Computed values

crystal, system, theory, remark, result
bare W(110), "reaction Mo(NMe2)4 → C8H23MoN4* + H* (by C-H scission; Mo(NMe2)4 = tetrakis(dimethylamido)molybdenum) at a full inhibitor layer of (dimethylamino)trimethylsilane (bound by SiMe3(NMe2) → SiC5H14N* + ½ H2; 2.0 per nm²), 1.48 nm² cell, gas at 10 Pa", transition-state theory on rev-vdW-DF2//r²SCAN+rVV10, "not checked against measurements; a product has no bond to the surface, and might desorb; an unconfirmed saddle; with estimated vibrations", "log10(r_net / s⁻¹) per site at 150 °C, competing reactions neglected -18.2; log10(r_net / s⁻¹) per site at 250 °C, competing reactions neglected -15.9; log10(r_net / s⁻¹) per site at 350 °C, competing reactions neglected -14.3"
bare TiN(100), "reaction C2H5O* + H2 → EtOH + H* at a full inhibitor layer of ethanol (bound by EtOH → C2H5O* + ½ H2; 6.7 per nm²), 1.78 nm² cell, gas at 10 Pa", transition-state theory on optB88-vdW//r²SCAN+rVV10, r2SCAN+rVV10 missed its lab check on layers' densities and losses; with estimated vibrations, "log10(r_net / s⁻¹) per site at 150 °C, competing reactions neglected -18.8; log10(r_net / s⁻¹) per site at 250 °C, competing reactions neglected -13.8; log10(r_net / s⁻¹) per site at 350 °C, competing reactions neglected -10.4; log10(r_net / s⁻¹) per site at 450 °C, competing reactions neglected -8.0"
amorphous HfO2 with 6.7×10¹⁴ OH/cm², "reaction Hf(NMe2)4 → HfC8H24N4(H)* (in which the surface's O-H bond parts, with what it took from the surface in brackets; Hf(NMe2)4 = tetrakis(dimethylamido)hafnium) at a full inhibitor layer of hexanethiol (bound by HexSH + OH* → C6H13S* + H2O; 4.2 per nm²), less one molecule per cell,, 10 Pa gas pressure, 1.19 nm² cell", transition-state theory on r²SCAN+rVV10, "not checked against measurements; from a constrained structure, not a true saddle; one patch of a glass that a learned potential made; the product can fall back, so it assumes a further step that takes 1 s; the reference layer relaxed to a lower form; the top may be a constrained point on the way into the layer; with estimated vibrations", "log10(r_net / s⁻¹) per site at 150 °C, competing reactions neglected -9.7; log10(r_net / s⁻¹) per site at 250 °C, competing reactions neglected -11.8; log10(r_net / s⁻¹) per site at 350 °C, competing reactions neglected -13.3"
amorphous Al2O3 with 7.2×10¹⁴ OH/cm², "reaction [C2H2N3]H* + MoCl5 → [C2H2N3]MoCl4* + HCl at a full inhibitor layer of 1,2,4-triazole (bound by triazole + OH* → C2H2N3* + H2O; 2.7 per nm²), less one molecule per cell,, 10 Pa gas pressure, 1.11 nm² cell", transition-state theory on optB88-vdW//r²SCAN+rVV10, not checked against measurements; an unconfirmed saddle; one patch of a glass that a learned potential made; the slab has a lower form; with estimated vibrations, "log10(r_net / s⁻¹) per site at 250 °C, competing reactions neglected -15.8; log10(r_net / s⁻¹) per site at 400 °C, competing reactions neglected -9.9; log10(r_net / s⁻¹) per site at 550 °C, competing reactions neglected -8.2"
"amorphous Si3N4 with 4.3 NH2 and 4.3 NH per nm², carrying the product of Mo(CO)6 → Mo(CO)5* + CO", "reaction Mo(CO)5* + H2 → Mo(CO)5(H2) (which leaves the surface), 1.16 nm² cell, gas at 10 Pa", transition-state theory on rev-vdW-DF2//r²SCAN+rVV10, not checked against measurements; its edge-sharing tetrahedra may be unusually reactive; one patch of a glass that a learned potential made; the slab has a lower form, "log10(r_net / s⁻¹) per site at 150 °C, competing reactions neglected -7.8; log10(r_net / s⁻¹) per site at 250 °C, competing reactions neglected -5.6; log10(r_net / s⁻¹) per site at 350 °C, competing reactions neglected -4.0; log10(r_net / s⁻¹) per site at 450 °C, competing reactions neglected -2.9"
amorphous SiO2 with 4.1×10¹⁴ OH/cm², "reaction O-H* + Ru(EtCp)2 → O-Ru(EtCp)* + EtCpH (Ru(EtCp)2 = bis(ethylcyclopentadienyl)ruthenium) at a full inhibitor layer of acetic acid (bound by AcOH + OH* → C2H3O2* + H2O; 3.4 per nm²), less one molecule per cell,, 10 Pa gas pressure, 1.45 nm² cell", transition-state theory on rev-vdW-DF2//r²SCAN+rVV10, not checked against measurements; one patch of a glass that a learned potential made; the slab has a lower form; with estimated vibrations, "log10(r_net / s⁻¹) per site at 150 °C, competing reactions neglected -19.3; log10(r_net / s⁻¹) per site at 250 °C, competing reactions neglected -16.0; log10(r_net / s⁻¹) per site at 350 °C, competing reactions neglected -13.9"
Ru(0001) (clean surface), "reaction Ru(EtCp)2 → C14H17Ru* + H* (by C-H scission; Ru(EtCp)2 = bis(ethylcyclopentadienyl)ruthenium), 10 Pa gas pressure, 1.01 nm² cell", transition-state theory on rev-vdW-DF2//r²SCAN+rVV10, this method missed its lab check on sticking probabilities; a higher saddle may lie on the way; assumes that the H is carried off; crowded by its periodic images; the adsorbed molecule has a nearly broken bond, "log10(r_net / s⁻¹) per site at 150 °C, competing reactions neglected 4.2; log10(r_net / s⁻¹) per site at 250 °C, competing reactions neglected 4.1; log10(r_net / s⁻¹) per site at 350 °C, competing reactions neglected 4.1; log10(r_net / s⁻¹) per site at 450 °C, competing reactions neglected 4.1"
bare Mo(110), "reaction SiH3(NiPr2) → SiH2(NiPr2)* + H* (SiH3(NiPr2) = (diisopropylamino)silane) at a full inhibitor layer of (dimethylamino)trimethylsilane (bound by SiMe3(NMe2) → SiC5H14N* + ½ H2; 2.0 per nm²), 1.54 nm² cell, gas at 10 Pa", transition-state theory on rev-vdW-DF2//r²SCAN+rVV10, "not checked against measurements; an upper limit; its electronic state is in doubt; other bonds change too; the inhibitors move aside, over an unknown barrier; with estimated vibrations", "log10(r_net / s⁻¹) per site at 150 °C, competing reactions neglected 4.3; log10(r_net / s⁻¹) per site at 250 °C, competing reactions neglected 4.3; log10(r_net / s⁻¹) per site at 350 °C, competing reactions neglected 4.3"